Simulation summary

HfSnSi2O7 (space group C2) by DFT (r2SCAN) -> maximum Pockels coefficient r_max 15.9 pm/V, maximum electro-optic figure of merit n³r 118 pm/V, largest n³r divided by the dielectric constant along the field 3.50 pm/V
tetragonal B2CS (space group I-42d, no. 122) by r2SCAN + spin-orbit coupling -> σaa/τ at zero doping and T = 900 K 0.00056 ×10¹⁸ per Ω m s, intrinsic c-axis conductivity per unit relaxation time (σc/τ) at T = 900 K 0.00024 ×10¹⁸ per Ω m s
monoclinic La2YScO6 (space group P2_1/c, no. 14) by DFT (r2SCAN) -> rms displacement of Sc along the a axis at 298 K 0.065 Å, rms vibrational amplitude of Sc in the b direction at 298 K 0.064 Å, root mean square atomic displacement (Sc, ∥ c, 298 K) 0.064 Å, rms displacement of O along the a axis at 298 K 0.089 Å, rms vibrational amplitude of O in the b direction at 298 K 0.090 Å, root mean square atomic displacement (O, ∥ c, 298 K) 0.093 Å
tetragonal La2Cu2O2TeS (space group P4mm, no. 99) by DFT (r2SCAN) -> square root of the per-axis mean-square displacement (MSD) of La at 298 K 0.078 Å, square root of the per-axis mean-square displacement (MSD) of Cu at 298 K 0.158 Å, square root of the per-axis mean-square displacement (MSD) of O at 298 K 0.086 Å, square root of the per-axis mean-square displacement (MSD) of Te at 298 K 0.100 Å, square root of the per-axis mean-square displacement (MSD) of S at 298 K 0.110 Å
rhombohedral AgRhS2 (space group R-3m, no. 166), valence-band holes by r2SCAN + spin-orbit coupling (remark: The undoped crystal's own electrons and holes change the coefficient by 10 μV/K or more up to 10¹⁸ per cm³ at 600 K and up to 10¹⁹ at 900 K, and the second set's often at heavier doping and lower temperature too. Those values, of which some even have their sign reversed, hang on the gap, and on giving electrons and holes the same relaxation time. r2SCAN usually makes a gap too narrow. HSE06 gives these bands a gap of 1.64 eV) -> maximum power factor divided by relaxation time at 300 K 27 ×10¹⁰ W/(m K² s), maximum power factor divided by relaxation time at 600 K 66 ×10¹⁰ W/(m K² s), maximum power factor divided by relaxation time at 900 K 91 ×10¹⁰ W/(m K² s)
orthorhombic ZrGeSe3S (space group Cmc2_1, no. 36) by r2SCAN + spin-orbit coupling (remark: The undoped crystal's own electrons and holes change the coefficient by 10 μV/K or more up to 10¹⁸ per cm³ at 900 K, and the second set's often at heavier doping and lower temperature too. Those values hang on the gap, and on giving electrons and holes the same relaxation time. r2SCAN usually makes a gap too narrow. HSE06 gives these bands a gap of 1.24 eV) -> Seebeck coefficient at zero doping and 600 K with 1/τ(E) ∝ DOS(E) 503 μV K⁻¹, Seebeck coefficient at zero doping and 900 K with 1/τ(E) ∝ DOS(E) 343 μV K⁻¹
delafossite AgAlO2 (space group R-3m), O 1s core level by hybrid DFT (HSE06) -> BE relative to the VBM 527.94 eV
triclinic GeV2O6 (space group P-1, no. 2) by r2SCAN+U and HSE06 -> total (electronic + ionic) dielectric constant 27.6
trirutile iron tellurate by r2SCAN+U -> mean phonon frequency ⟨ω⟩ for Fe atoms 247 1/cm, mean phonon frequency ⟨ω⟩ for Te atoms 254 1/cm, mean phonon frequency ⟨ω⟩ for O atoms 463 1/cm
SrTeO4 (space group Pbcn), at 300 K by DFT (r2SCAN) -> phononic part of the thermal conductivity 3.0 W/mK, isotopically pure lattice thermal conductivity 3.0 W/mK, lattice thermal conductivity κL for 100 nm grains 2.2 W/mK, phonon thermal diffusivity Dph 1.5 mm²/s, isochoric heat capacity per unit volume 2.03 MJ/(m³ K), heat-capacity-weighted anharmonic linewidth-to-frequency ratio in percent 1.8
Cd5OS4 (space group I-4m2) by DFT (r2SCAN) -> total (electronic + ionic) dielectric constant 9.9
rhombohedral Ba3CeZrS6 (space group R-3c, no. 167), for T = 300 K by r2SCAN+rVV10 -> phononic part of the thermal conductivity 2.0 W/mK, isotopically pure lattice thermal conductivity 2.0 W/mK, lattice thermal conductivity κL for 100 nm grains 1.4 W/mK, phonon thermal diffusivity Dph 1.4 mm²/s, isochoric heat capacity per unit volume 1.44 MJ/(m³ K), heat-capacity-weighted anharmonic linewidth-to-frequency ratio in percent 1.9